According to SevenNet-0 (machine-learned potential), Sr2LuSbO6 (#12) has a lowest optical phonon at the zone centre (negative if imaginary) of 66.39 cm⁻¹.
According to r²SCAN, Cs3F2Cl (P-3m1) has a lowest optical phonon at the zone centre (negative if imaginary) of 43.12 cm⁻¹.
At the r²SCAN level, ScCo2Sn (Fm-3m) (at 5 GPa) shows a lowest optical phonon at the zone centre (negative if imaginary) of 199.4 cm⁻¹.
At the GGA-PBEsol level, SrAu2 (#227) shows a lowest optical phonon at the zone centre (negative if imaginary) of 55.95 cm⁻¹.